Computed values

a single Mo adatom on two layers of pseudomorphic Ru on Cu(111) was studied in transition-state theory on r2SCAN+rVV10 (remark: not checked against measurements; the adatom is partly embedded, or the surface buckles under it; probably depends on the cell's size; the slab's magnetism may be an artefact; the added element's arrangement is assumed; the prefactor is assumed, and may be tenfold off), where its adatom hop rate per path along the easy diffusion direction at 25 °C equals 710 s⁻¹, its adatom hop rate per path along the easy diffusion direction at 100 °C equals 89000 s⁻¹, its adatom hop rate per path along the easy diffusion direction at 250 °C equals 2.4e+07 s⁻¹ and its adatom hop rate per path along the easy diffusion direction at 400 °C equals 5.6e+08 s⁻¹.

Within transition-state theory on PBEsol with r2SCAN+rVV10's prefactor, a Ru adatom on W(110) (remark: the same calculation in r2SCAN+rVV10 missed its lab check on barriers) is found to have an adatom hop rate per path along the easy diffusion direction at 25 °C of 0.0028 s⁻¹, an adatom hop rate per path along the easy diffusion direction at 100 °C of 2.6 s⁻¹, an adatom hop rate per path along the easy diffusion direction at 250 °C of 6500 s⁻¹ and an adatom hop rate per path along the easy diffusion direction at 400 °C of 490000 s⁻¹.

Within transition-state theory on r2SCAN+rVV10, an isolated W adatom on one Au layer pseudomorphic with Ru(0001) (remark: not checked against measurements; the adatom is metastable, as it's lower once it enters or rearranges the surface; functionals disagree on its spin; the added element's arrangement is assumed) is found to have an adatom hop rate per path along the easy diffusion direction at 25 °C of 1.5e+10 s⁻¹ and an adatom hop rate per path along the easy diffusion direction at 100 °C of 4.1e+10 s⁻¹.